Computed values

Q: What does r²SCAN give for orthorhombic CaSr$_{2}$PdO$_{5}$ (#71) (remark: doubtful: the gap is so narrow that the bands may be crossed or inverted)?
A: The theoretical band gap is 0.06 eV.

Q: What does PBEsol+DMFT give for MoCsBr6 (R-3m, No. 166)?
A: The theoretical band gap is 0.00 eV.

Task: estimate the HSE12s result for trigonal Pt$_{2}$In$_{3}$ (#164).
Answer: theoretical band gap 0.00 eV

Experimentally, Ni3Si (Pm-3m) has a band gap of 0 eV (metallic, no gap).
Q: What does HSE give for cubic Ni$_{3}$Si (#225)?
A: The theoretical band gap is 0.00 eV.